OFR2 run on MgCu2Zn10 in P-1 finished: density of states within about 0.4 eV of the Fermi level = 0.310 states/eV per atom
r²SCAN run on monoclinic Mg5Rh6Sn in C2/m, #12, neutral C in an interstitial position (C_i), 36-atom cell finished: density of states within about 0.4 eV of the Fermi level = 0.319 states/eV per atom